Computed values

Formula & Space group & System & Functional & Electron band mass [m_e] \\
\hline
Mo3S5Se & P3m1 & - & r²SCAN+D3(BJ) & 0.63 \\
H8N2ClF & F-43m & at 7.5 GPa & BEEF-vdW & 0.46 \\
ScY2AlGaN5 & Cm & - & r2SCAN meta-GGA & 1.01 \\
ZnHF & Pmn21 & on the lattice of MgHF & r2SCAN meta-GGA & 0.34 \\